First-principles data

transition-state theory on r2SCAN+rVV10 (no better than guessing on published processes) predicts that the initial uptake of BCl3 with no inhibitor on Si(100) (bare, buckled dimers, p(2×2)) vs. HfO₂ (amorphous, 6.7 OH nm⁻²) (precursor at 10 Pa) (remark: this method missed its lab check on sticking probabilities; first steps on ideal surfaces, not a film's selectivity; one patch of a glass that a learned potential made; this approach missed its lab check on selectivity; uptake on HfO2 may be too high; uptake on bare Si may be too high) has a log10 of the uptake rate on bare Si over that on HfO2 (400 °C) of -0.1.